Calculated properties

With DFT-PBEsol, we obtain for Al3GaSnSb2Te (space group Cm) a CBM effective mass of 0.14 m0. With HSEsol, we obtain for Na2LiTl2Br5 (space group C2/m) a CBM effective mass of 0.61 m0. With optB88-vdW, we obtain for tetragonal CuNa₂CsO₂ (space group I4/mmm, No. 139) a CBM effective mass of 0.54 m0. With SOGGA, we obtain for monoclinic ZrSrP₂O₈ (space group C2/m, No. 12) a CBM effective mass of 1.77 m0. With DFT (r2SCAN), we obtain for orthorhombic AlGaPSb (space group Pmc2₁, No. 26) a CBM effective mass of 0.18 m0. With DFT-PBEsol, we obtain for orthorhombic Cd₄SSeTe₂ (space group Amm2, No. 38) a CBM effective mass of 0.05 m0. With DFT (r2SCAN), we obtain for orthorhombic AlIn₃As₂Sb₂ (space group Pmm2, No. 25) (remark: doubtful: the gap is so narrow that the bands may be inverted) a CBM effective mass of 0.03 m0. With DFT (r2SCAN), we obtain for Be2CdHgSe4 (space group I-4) a CBM effective mass of 0.17 m0. With mBJ, we obtain for orthorhombic Hg₃BeSe₂Te₂ (space group Cmm2, No. 35) a CBM effective mass of 0.09 m0. With rVV10, we obtain for MgPb2I6 (space group C2/m) a CBM effective mass of 0.37 m0. Calculations on tetragonal TiSi₄C₅ (space group I-4, No. 82) with mBJ yield a CBM effective mass of 1.21 m0. Calculations on triclinic Si₃CO₈ (space group P1, No. 1) with DFT-PBEsol yield a CBM effective mass of 0.60 m0. With DFT-PBEsol, we obtain for cubic ordered SrSe₀.₂₅S₀.₇₅ (space group Pm-3m, No. 221) a CBM effective mass of 0.39 m0. With DFT (r2SCAN), we obtain for monoclinic PuCs₂Br₅Cl (space group Cm, No. 8) (remark: doubtful) a CBM effective mass of 2.71 m0. With r2SCAN+D4, we obtain for rhombohedral Au₃LiNa₂C₆ (space group R32, No. 155) a CBM effective mass of 0.30 m0. Calculations on Be3Zn3Se5Te (space group P3m1) with hybrid DFT (HSE06) yield a CBM effective mass of 0.19 m0. With DFT (LDA), we obtain for NbCoSi (space group F-43m) a CBM effective mass of 0.21 m0. With DFT (r2SCAN), we obtain for tetragonal ScBa₂O₃F (space group P4/nmm, No. 129) a CBM effective mass of 0.63 m0. With rVV10, we obtain for rhombohedral InScSb₂Se₆ (space group R3m, No. 160) (remark: doubtful: the gap is so narrow that the bands may be inverted) a CBM effective mass of 0.35 m0. With MS-B86bl, we obtain for trigonal B₃PAsSb (space group P3m1, No. 156) a CBM effective mass of 0.31 m0. Calculations on KBaSeI (space group P4/mmm) with rMS-RPBEl yield a CBM effective mass of 0.51 m0. With LMBJ, we obtain for hexagonal CuKS (space group P6₃/mmc, No. 194) a CBM effective mass of 0.31 m0. With r2SCAN+D3(BJ)-ATM, we obtain for Sr6Te5Se (space group C2/m) (remark: doubtful) a CBM effective mass of 0.36 m0. Calculations on orthorhombic Ba₄SbCl₅ (space group Immm, No. 71) with hybrid DFT (HSE06) yield a CBM effective mass of 0.47 m0. With DFT (r2SCAN), we obtain for orthorhombic SnCaSeTe (space group Pmm2, No. 25) a CBM effective mass of 0.28 m0. With DFT-PBEsol, we obtain for BeAl2Se4 (space group I-4) a CBM effective mass of 0.39 m0. With DFT-PBEsol, we obtain for Ga2Al2N3P (space group Cmm2) (remark: doubtful: the gap is so narrow that the bands may be inverted) a CBM effective mass of 0.30 m0. With TASK, we obtain for tetragonal CuNa₂PS₄ (space group I-42m, No. 121) a CBM effective mass of 0.66 m0. With DFT-PBEsol, we obtain for BaMg2P2O8 (space group P-3) a CBM effective mass of 0.50 m0. Calculations on rhombohedral AlGeTe (space group R-3m, No. 166) with HLE16 yield a CBM effective mass of 0.10 m0. Calculations on tetragonal ZnCdTl₂F₆ (space group P4/mmm, No. 123) with DFT-PBEsol yield a CBM effective mass of 0.52 m0. With DFT (r2SCAN), we obtain for orthorhombic ZrAg₂Cs₂S₄ (space group C222, No. 21) (remark: doubtful) a CBM effective mass of 0.61 m0.